- Ra2LaOsO6 (space group P63mc): r²SCAN D_calc 8.16 g/cm^3, formation energy ΔEcp relative to the most competing phases 85 meV per atom, cohesive energy 5.75 eV atom⁻¹
- BaLaMgRuO6 (space group Pc): r²SCAN D_calc 6.50 g/cm^3, formation energy ΔEcp relative to the most competing phases 14 meV per atom, cohesive energy 5.76 eV atom⁻¹
- HgCdBeP3N7 (space group R3m): r²SCAN D_calc 5.94 g/cm^3, formation energy ΔEcp relative to the most competing phases 449 meV per atom, cohesive energy 3.88 eV atom⁻¹, D(EF) 0.25 per eV per atom
- NaMn2AlO6 (space group C2/m): r2SCAN+rVV10 D_calc 3.70 g/cm^3, formation energy ΔEcp relative to the most competing phases 11 meV per atom, cohesive energy 5.30 eV atom⁻¹
- YV2B6 (space group P6/mmm): PBE D_calc 5.22 g/cm^3, formation energy ΔEcp relative to the most competing phases 34 meV per atom, cohesive energy 6.52 eV atom⁻¹, D(EF) 0.29 per eV per atom
- CaBeGe (space group P4/nmm): r²SCAN D_calc 3.62 g/cm^3, cohesive energy 3.70 eV atom⁻¹, D(EF) 0.097 per eV per atom
- Ca(O2)2 (space group Cmmm): r²SCAN D_calc 2.53 g/cm^3, formation energy ΔEcp relative to the most competing phases 163 meV per atom, cohesive energy 3.83 eV atom⁻¹
- CsMnFeSb2 (space group P4_2/mmc): r²SCAN D_calc 5.27 g/cm^3, formation energy ΔEcp relative to the most competing phases 55 meV per atom, cohesive energy 3.02 eV atom⁻¹, D(EF) 0.30 per eV per atom
- LaRuSi3 (space group I4mm): rev-vdW-DF2 D_calc 5.94 g/cm^3, formation energy ΔEcp relative to the most competing phases -20 meV per atom, D(EF) 0.39 per eV per atom
- VFeP (space group Pnma): r²SCAN D_calc 6.77 g/cm^3, formation energy ΔEcp relative to the most competing phases -77 meV per atom, cohesive energy 4.95 eV atom⁻¹, D(EF) 0.24 per eV per atom
- La3Sn7 (space group Cmmm): PBE D_calc 7.19 g/cm^3, formation energy ΔEcp relative to the most competing phases 0 meV per atom, cohesive energy 4.13 eV atom⁻¹, D(EF) 0.54 per eV per atom
- Ruddlesden-Popper K3Co2F7: r2SCAN+U D_calc 3.50 g/cm^3, formation energy ΔEcp relative to the most competing phases -1 meV per atom
- KGaO2 (space group I-42d): r²SCAN D_calc 3.88 g/cm^3, formation energy ΔEcp relative to the most competing phases -139 meV per atom, cohesive energy 4.39 eV atom⁻¹ [expt.: KGaO2 (Pbca): density 3.78 g/cm³]
- H2Cl2O5 (space group P1): r2SCAN+D4 D_calc 2.05 g/cm^3
- TaW3C (space group P4/nmm), no spin: r²SCAN D_calc 17.50 g/cm^3, cohesive energy 8.12 eV atom⁻¹, D(EF) 0.51 per eV per atom
- GdIr2GeSi (space group I4mm): r²SCAN D_calc 12.47 g/cm^3, formation energy ΔEcp relative to the most competing phases -9 meV per atom, cohesive energy 6.36 eV atom⁻¹, D(EF) 0.28 per eV per atom
- CrF4 (space group Imm2): r2SCAN+U D_calc 2.68 g/cm^3, formation energy ΔEcp relative to the most competing phases 33 meV per atom [expt.: CrF4 (amorphous): density 2.89 g/cm³]
- Sc3ZrAl2Si4 (space group Amm2): r²SCAN D_calc 3.78 g/cm^3, formation energy ΔEcp relative to the most competing phases 29 meV per atom, cohesive energy 5.09 eV atom⁻¹, D(EF) 0.41 per eV per atom
- NaAuO2 (space group C2/c): r²SCAN D_calc 6.90 g/cm^3, formation energy ΔEcp relative to the most competing phases 62 meV per atom, cohesive energy 3.36 eV atom⁻¹
- K3OCl (space group R-3c): PBE D_calc 2.00 g/cm^3, cohesive energy 2.84 eV atom⁻¹
- Mg2SnTe4 (space group I-4): PBE D_calc 4.46 g/cm^3, formation energy ΔEcp relative to the most competing phases 57 meV per atom, cohesive energy 2.79 eV atom⁻¹
- Ca6PbBiO2 (space group Fm-3m): r²SCAN D_calc 5.05 g/cm^3, formation energy ΔEcp relative to the most competing phases 67 meV per atom, cohesive energy 4.07 eV atom⁻¹, D(EF) 0.32 per eV per atom
- MnFe2Sn2O7(OH)3 (space group Pmn21): r2SCAN+U D_calc 5.45 g/cm^3
- MoAuAl (space group P4_122): r²SCAN D_calc 11.18 g/cm^3, cohesive energy 4.26 eV atom⁻¹, D(EF) 0.48 per eV per atom
- CsCo2(PO4)2 (space group I222): r²SCAN D_calc 2.86 g/cm^3, formation energy ΔEcp relative to the most competing phases 41 meV per atom, cohesive energy 5.05 eV atom⁻¹
- alpha-MoB2 (space group P6/mmm): r²SCAN D_calc 7.45 g/cm^3, formation energy ΔEcp relative to the most competing phases 178 meV per atom, cohesive energy 6.28 eV atom⁻¹, D(EF) 0.49 per eV per atom [expt.: density 7.8 g/cm³ (hexagonal), cohesive energy 6.55 eV per atom (hexagonal, atomization energy from thermochemical data at 298 K)]
- Sr2CaRuO6 (space group P2_1/c): PBE D_calc 4.91 g/cm^3, formation energy ΔEcp relative to the most competing phases -36 meV per atom, cohesive energy 5.25 eV atom⁻¹, D(EF) 0.58 per eV per atom
- ZnGaAsTe (space group R3m): r2SCAN+rVV10 D_calc 5.56 g/cm^3, formation energy ΔEcp relative to the most competing phases 54 meV per atom, cohesive energy 3.00 eV atom⁻¹
- Li3Mn2P2F (space group I4mm): r²SCAN D_calc 3.10 g/cm^3, cohesive energy 3.67 eV atom⁻¹
- TaNb2S6 (space group R-3m): r2SCAN+D3 D_calc 5.30 g/cm^3, formation energy ΔEcp relative to the most competing phases 38 meV per atom, D(EF) 0.59 per eV per atom
- KCrTe (space group P4/nmm): r²SCAN D_calc 4.10 g/cm^3, formation energy ΔEcp relative to the most competing phases 134 meV per atom, cohesive energy 2.84 eV atom⁻¹
- KBiO2 (space group C2/c): r²SCAN D_calc 6.09 g/cm^3, formation energy ΔEcp relative to the most competing phases -51 meV per atom, cohesive energy 3.68 eV atom⁻¹